Simulation summary

With PET-OMAD-S (machine-learned potential), we obtain for AgGa2Ge [P4/mmm] a C44 of 5.49 GPa, a polycrystalline Poisson's ratio ν (Hill average) of 0.468, an isotropic aggregate VP of 3.154 km s⁻¹, a polycrystalline shear wave velocity of 0.774 km s⁻¹ and a Debye temperature derived from elastic moduli of 101.3 K.
Calculations on Ba3Zn3AsP2H3 [R3] with MACE-MPA-0 (machine-learned potential) yield a C44 of 40.15 GPa, a polycrystalline Poisson's ratio ν (Hill average) of 0.239, an isotropic aggregate VP of 4.287 km s⁻¹, a polycrystalline shear wave velocity of 2.511 km s⁻¹ and a Debye temperature derived from elastic moduli of 303.9 K.
Calculations on MgIr2In [Fm-3m] with r2SCAN yield a C44 of 115.7 GPa, a polycrystalline Poisson's ratio ν (Hill average) of 0.287, an isotropic aggregate VP of 4.721 km s⁻¹, a polycrystalline shear wave velocity of 2.578 km s⁻¹ and a Debye temperature derived from elastic moduli of 341.3 K.
With PET-OMat-S (machine-learned potential), we obtain for YScO2S [P4mm] a C44 of 14.52 GPa, a polycrystalline Poisson's ratio ν (Hill average) of 0.340, an isotropic aggregate VP of 6.149 km s⁻¹, a polycrystalline shear wave velocity of 3.025 km s⁻¹ and a Debye temperature derived from elastic moduli of 391.1 K.
With PET-OMAD-S (machine-learned potential), we obtain for Ti3Pt2Ga [P4/mmm] a C44 of 99.41 GPa, a polycrystalline Poisson's ratio ν (Hill average) of 0.291, an isotropic aggregate VP of 4.787 km s⁻¹, a polycrystalline shear wave velocity of 2.600 km s⁻¹ and a Debye temperature derived from elastic moduli of 350.2 K.
Calculations on HfGaAl [P4/nmm] with MACE-MPA-0 (machine-learned potential) yield a C44 of 44.54 GPa, a polycrystalline Poisson's ratio ν (Hill average) of 0.263, an isotropic aggregate VP of 4.699 km s⁻¹, a polycrystalline shear wave velocity of 2.663 km s⁻¹ and a Debye temperature derived from elastic moduli of 340.0 K.
Calculations on MoGeP [P4/nmm] with PET-MAD-S 1.6 (machine-learned potential) yield a C44 of 62.02 GPa and a polycrystalline Poisson's ratio ν (Hill average) of 0.277.
Calculations on In7P3As3Sb [R3m] with PBEsol yield a C44 of 23.43 GPa, a polycrystalline Poisson's ratio ν (Hill average) of 0.300, an empirical-model Hv of 3.972 GPa, an isotropic aggregate VP of 4.169 km s⁻¹, a polycrystalline shear wave velocity of 2.228 km s⁻¹ and a Debye temperature derived from elastic moduli of 244.5 K.
Calculations on InYAl4 [P-3m1] with PET-OMat-S (machine-learned potential) yield a C44 of 5.50 GPa and a polycrystalline Poisson's ratio ν (Hill average) of 0.403.
Calculations on Al2CTe [I-42d] with PET-OMat-S (machine-learned potential) yield a C44 of 79.06 GPa, a polycrystalline Poisson's ratio ν (Hill average) of 0.247, an isotropic aggregate VP of 6.120 km s⁻¹, a polycrystalline shear wave velocity of 3.548 km s⁻¹ and a Debye temperature derived from elastic moduli of 439.9 K.
With PBEsol, we obtain for Y3Tl3ZrTe8 [R-3m] a C44 of 25.26 GPa, a polycrystalline Poisson's ratio ν (Hill average) of 0.230, an isotropic aggregate VP of 2.981 km s⁻¹, a polycrystalline shear wave velocity of 1.766 km s⁻¹ and a Debye temperature derived from elastic moduli of 179.8 K.
With MACE-MPA-0 (machine-learned potential), we obtain for Mg2Zn4S5Se [P3m1] a C44 of 21.41 GPa, a polycrystalline Poisson's ratio ν (Hill average) of 0.318, an isotropic aggregate VP of 5.241 km s⁻¹, a polycrystalline shear wave velocity of 2.710 km s⁻¹ and a Debye temperature derived from elastic moduli of 323.4 K.
Calculations on MgHfRuCu [F-43m] with HSE06 yield a C44 of 62.07 GPa, a polycrystalline Poisson's ratio ν (Hill average) of 0.359, an isotropic aggregate VP of 4.504 km s⁻¹, a polycrystalline shear wave velocity of 2.112 km s⁻¹ and a Debye temperature derived from elastic moduli of 281.1 K.
Calculations on LuAuO2 [P63/mmc] with SevenNet-l3i5 (machine-learned potential) yield a C44 of 11.52 GPa and a polycrystalline Poisson's ratio ν (Hill average) of 0.392.
Calculations on Si2GeSSe5 [P3m1] with rVV10 yield a C44 of 8.95 GPa and a polycrystalline Poisson's ratio ν (Hill average) of 0.272.
Calculations on Li2TiCl6 [R-3] with SevenNet-l3i5+D3(BJ) (machine-learned potential) yield a C44 of 7.41 GPa and a polycrystalline Poisson's ratio ν (Hill average) of 0.250.